Calculated properties

compound	symmetry	method	result
(211)-oriented Pu2C3-type La₂C₃ surface	-	PET-MAD	machine learning force field (MLFF) energy of nondissociative N₂ adsorption at MLFF-relaxed geometries -1.58 eV
orthorhombic CuHf₄S₈	Pmma, no. 51	DFT-HSE06	computed band gap Eg 0.00 eV